First-principles data

According to r2SCAN+rVV10, the reaction Hf-O + H2 → Hf-H + H-O of one molecule with one Hf-O bond in amorphous phase of HfSiO4 (initial state with the molecule next to one typical site: 2.06 Å bond, target Hf with 6 O neighbors, leaving O with 3 Hf neighbors, angles to the bond 111° and 115°) (remark: a learned potential made the glass) has a QTAIM charge of the attacked Hf center of 2.66 e, a Bader charge q(O) of the leaving atom of -1.28 e, a Bader charge on the attacking H atom of the molecule of 0.00 e and a transferred-H Bader charge of 0.00 e.

At the r2SCAN+rVV10 level, the reaction Hf-O + HBr → Hf-Br + H-O of one molecule with one Hf-O bond in amorphous phase of HfO2 (at one 2.17 Å bond picked for a low transition state, with the attacked Hf bonded to 7 O, and the leaving O to 4 Hf at angles of 101°, 106° and 130° to the bond, before the molecule comes) (remark: a learned potential made the glass) shows a QTAIM charge of the attacked Hf center of 2.66 e and a Bader charge q(O) of the leaving atom of -1.31 e.

According to r2SCAN+rVV10, the reaction Hf-O + H2O → Hf-OH + H-O of one molecule with one Hf-O bond in amorphous phase of HfAl2O5 (at one 3.89 Å bond picked for a low transition state and for a low product, with the attacked Hf bonded to 6 O, and the leaving O to 1 Al and 2 Hf at angles of 64°, 67° and 134° to the bond, before the molecule comes) (remark: a learned potential made the glass) has a QTAIM charge of the attacked Hf center of 2.59 e and a Bader charge q(O) of the leaving atom of -1.45 e.

According to r2SCAN+rVV10, the reaction Hf-O + H2O → Hf-OH + H-O of one molecule with one Hf-O bond in amorphous phase of Hf2Si2O5N2 (at one 2.21 Å bond picked for a low transition state, with the attacked Hf bonded to 6 O, and the leaving O to 3 Hf at angles of 99° and 137° to the bond, before the molecule comes) (remark: a learned potential made the glass) has a QTAIM charge of the attacked Hf center of 2.64 e and a Bader charge q(O) of the leaving atom of -1.29 e.